DFT results

* hydroxylated (0001) surface of α-Al2O3 with a bridging OH density of 15.3 nm⁻², N atom (in a molecule with no bond to the surface; bonded to C and Mo; one of 2 alike) of intact adsorbed Mo(NtBu)2(NMe2)2, adsorbate coverage of 0.73 per nm²: PBEsol ΔSCF on r2SCAN+rVV10 geometries (remark: not checked against measurements) core-level N 1s binding-energy shift (relative to N bonded to C and Mo in gaseous Mo(NtBu)2(NMe2)2) -0.66 eV